Calculated properties

Crystal & Symmetry & Functional & Atomic volume [A^3/atom] \\
\hline
MoAgSi2 & #59 & DFT-r2SCAN & 15 \\